Calculated properties

A surface O atom (bonded to 2 H and Zn; donating 2 H bonds to O; 0.6 Å above the adsorbate-free surface's top heavy atom) beside intact adsorbed MoO2Cl2 on hydroxylated wurtzite ZnO(0001), with 5.6 bridging OH per nm² (coverage 0.92 per nm²) was studied in r²SCAN ΔSCF on r²SCAN+rVV10 geometries (remark: its lab check passed, but had no case like this; the slab has an unscreened polarization field; partly dissociated, with a bond stretched by over 18%; a bond of the surface opens), where its ΔBE_final(O 1s) vs. substrate peak equals 1.81 eV.